Simulation summary

Sn4Hg2S3Te3 (Pm), at 3 GPa
functional: r2SCAN meta-GGA
volume: 28.0 Å^3/atom

orthorhombic barium indate, uniaxially strained by -2% along [010]
functional: r2SCAN+D3(BJ)
electron band mass: 0.28 mₑ